Simulation summary

[optB88-vdW on rev-vdW-DF2 geometries] clean rutile TiO₂(110), ordered monolayer of the thiol C6HF5S (R-SH → RS* + H*, R = pentafluorophenyl, H* on a surface anion), 2.61 molecules per square nanometre, with 1 in the computational cell (remark: not checked against measurements; sensitive to the slab's thickness): reaction energy per molecule (from the uncoated surface and the gas, negative if favourable) = -1.31 eV
[BEEF-vdW on rev-vdW-DF2 geometries] clean β-Ga₂O₃ (010) surface, ordered monolayer of C6H6O (R-OH → RO* + H*, R = phenyl, H* on a surface anion), 4.37 molecules per square nanometre, with 3 in the computational cell (remark: not checked against measurements; the uncoated surface has a lower, rebuilt form): reaction energy per molecule (from the uncoated surface and the gas, negative if favourable) = -1.65 eV
[r²SCAN+rVV10 on rev-vdW-DF2 geometries] unmodified aluminum (111), ordered monolayer of the phosphonic acid C8H19O3P (R-PO(OH)2 → RPO3* + H2, R = octyl), 4.84 molecules per square nanometre, with 1 in the computational cell (remark: not checked against measurements; a thicker slab binds a little more weakly; the molecules pull a cation off the surface, and may etch it): reaction energy per molecule (from the uncoated surface and the gas, negative if favourable) = -4.63 eV
[rev-vdW-DF2] unmodified platinum (111), ordered monolayer of the carboxylic acid C12H22O2 (R-COOH → RCOO* + ½ H2, R = undec-10-enyl), 5 molecules per square nanometre, with 1 in the computational cell (remark: not checked against measurements): reaction energy per molecule (from the uncoated surface and the gas, negative if favourable) = -1.05 eV, reaction energy per area (from the uncoated surface and the gas, negative if favourable) = -5.3 eV/nm², work function of the uncoated surface = 5.98 eV
[optB88-vdW on rev-vdW-DF2 geometries] bare θ-TaN(0001), ending in Ta, ordered monolayer of the thiol C4H10S (R-SH → RS* + ½ H2, R = butyl), 5.38 molecules per square nanometre, with 2 in the computational cell (remark: not checked against measurements; the uncoated surface has a lower, rebuilt form): reaction energy per molecule (from the uncoated surface and the gas, negative if favourable) = -2.97 eV
[r²SCAN+rVV10 on rev-vdW-DF2 geometries] unmodified nickel (111), ordered monolayer of the phosphonic acid C6H7O3P (R-PO(OH)2 → RPO3* + H2, R = phenyl), 4.81 molecules per square nanometre, with 2 in the computational cell (remark: not checked against measurements): reaction energy per molecule (from the uncoated surface and the gas, negative if favourable) = -1.72 eV, work function of the uncoated surface = 5.03 eV
[optB88-vdW on rev-vdW-DF2 geometries] bare RuO₂(110) surface, ordered monolayer of the thiol C12H26S (R-SH → RS* + H*, R = dodecyl, H* on a surface anion), 2.55 molecules per square nanometre, with 1 in the computational cell (remark: not checked against measurements; r2SCAN+rVV10's magnetism here may be an artefact; without spin, though the layer may be magnetic): reaction energy per molecule (from the uncoated surface and the gas, negative if favourable) = -3.68 eV
[optB88-vdW on rev-vdW-DF2 geometries] bare TiN(100) surface, ordered monolayer of the carboxylic acid C12H24O3 (R-COOH → RCOO* + ½ H2, R = 11-hydroxyundecyl), 3.2 molecules per square nanometre, with 2 in the computational cell (remark: not checked against measurements): reaction energy per molecule (from the uncoated surface and the gas, negative if favourable) = -3.72 eV
[optB88-vdW on rev-vdW-DF2 geometries] bare WC(0001), ending in W, ordered monolayer of the carboxylic acid C5H10O2 (R-COOH → RCOO* + ½ H2, R = butyl), 4.55 molecules per square nanometre, with 1 in the computational cell (remark: not checked against measurements; a carboxylate has bent over, and binds through its carbon too): reaction energy per molecule (from the uncoated surface and the gas, negative if favourable) = -2.43 eV
[rev-vdW-DF2] bare Ta(110), ordered monolayer of the amine C10H6F17N (R-NH2 → RNH2*, R = 1H,1H,2H,2H-perfluorodecyl), 3.72 molecules per nm², 2 per cell (remark: not checked against measurements): reaction energy per molecule (from the uncoated surface and the gas, negative if favourable) = -1.71 eV, reaction energy per area (from the uncoated surface and the gas, negative if favourable) = -6.4 eV/nm², work function of the uncoated surface = 5.06 eV
[BEEF-vdW on rev-vdW-DF2 geometries] unmodified rhenium (0001), ordered monolayer of the amine C10H6F17N (R-NH2 → RNH2*, R = 1H,1H,2H,2H-perfluorodecyl), 3.05 molecules per square nanometre, with 1 in the computational cell (remark: not checked against measurements): reaction energy per molecule (from the uncoated surface and the gas, negative if favourable) = -1.37 eV, work function of the uncoated surface = 5.23 eV
[optB88-vdW on rev-vdW-DF2 geometries] bare NiAl(110), ordered monolayer of the alkyne C20H38 (R-C≡CH → RCC* + ½ H2, R = octadecyl), 4.33 molecules per nm², 1 per cell (remark: not checked against measurements): reaction energy per molecule (from the uncoated surface and the gas, negative if favourable) = -3.20 eV
[optB88-vdW on rev-vdW-DF2 geometries] 4H-SiC(0001), with one OH on each top Si atom, ordered monolayer of the aminosilane C11H19NSi (O-H* + R-SiMe2(NMe2) → O-SiMe2R* + HNMe2, R = benzyl), 3.05 molecules per square nanometre, with 2 in the computational cell (remark: not checked against measurements; on the hexagonally stacked one of this polytype's two terraces): reaction energy per molecule (from the uncoated surface and the gas, negative if favourable) = -0.76 eV
[BEEF-vdW on rev-vdW-DF2 geometries] bare RuAl(110) surface, ordered monolayer of the thiol C12H10S (R-SH → RS* + ½ H2, R = biphenyl-4-yl), 3.19 molecules per square nanometre, with 2 in the computational cell (remark: not checked against measurements; r2SCAN+rVV10's magnetism here may be an artefact; a ring has leant over, and binds through its carbons): reaction energy per molecule (from the uncoated surface and the gas, negative if favourable) = -2.04 eV
[optB88-vdW on rev-vdW-DF2 geometries] clean wz-ZnO(101̄0) surface, ordered monolayer of the phosphonic acid C11H23O3P (R-PO(OH)2 → RPO3H* + H*, R = undec-10-enyl, H* on a surface anion), 2.98 molecules per square nanometre, with 1 in the computational cell (remark: not checked against measurements): reaction energy per molecule (from the uncoated surface and the gas, negative if favourable) = -4.41 eV
[BEEF-vdW on rev-vdW-DF2 geometries] (0001) face of α-quartz (SiO₂) carrying 9.7 geminal silanol groups per square nanometre, ordered monolayer of the aminosilane C15H36N2Si (O-H* + R-SiMe2(NMe2) → O-SiMe2R* + HNMe2, R = 11-aminoundecyl), 3.25 molecules per square nanometre, with 2 in the computational cell (remark: not checked against measurements): reaction energy per molecule (from the uncoated surface and the gas, negative if favourable) = -0.50 eV